Calculated properties

MnAu6Ag2 (space group C2/m), +2.4% biaxial strain in the (100) plane by r²SCAN => largest Ag–ligand distance in the first coordination shell 3.030 Å, strain component in the direction normal to (100) -2.509 %
ordered Sn0.5Ge0.5 (space group F-43m) by PET-OMAD-S (machine-learned potential) => Voigt–Reuss–Hill shear modulus 25.38 GPa, Hill Young's modulus EH 64.96 GPa, total energy with respect to the P21 structure -67.03 meV atom⁻¹, Poisson's ratio (Hill) 0.280, Vickers hardness (empirical model) 3.832 GPa, longitudinal wave velocity of the polycrystalline aggregate 3.860 km/s
Hf2NbMn3 (space group R-3m) by r²SCAN => magnetic moment per atom 0.69 μ_B/atom
YAlTa2O8 (space group I-4) by HSE (remark: doubtful: it includes the strain energy of another functional's geometry) => formation energy -3.14 eV per atom